Computed values

bare Ru(0001) versus amorphous HfO2 with 6.7 OH per nm², initial uptake of RuO4 with no inhibitor, precursor at 10 Pa by transition-state theory on optB88-vdW//r²SCAN+rVV10 (no better than guessing on published processes) (remark: r2SCAN+rVV10 missed its lab check on sticking probabilities; first steps on ideal surfaces, not a film's selectivity; one patch of a glass that a learned potential made; the limits are for a further step that takes 1 s or no time; this approach missed its lab check on selectivity; uptake on Ru(0001) may be too high) → log10 uptake-rate ratio, Ru(0001) over HfO₂, at 150 °C (lower bound) 11.0, log10 uptake-rate ratio, Ru(0001) over HfO₂, at 250 °C (lower bound) 9.8, log10 uptake-rate ratio, Ru(0001) over HfO₂, at 350 °C (lower bound) 8.9, upper limit of log10 of the uptake rate on Ru(0001) over that on HfO₂ at 150 °C 19.7, upper limit of log10 of the uptake rate on Ru(0001) over that on HfO₂ at 250 °C 19.4, upper limit of log10 of the uptake rate on Ru(0001) over that on HfO₂ at 350 °C 19.1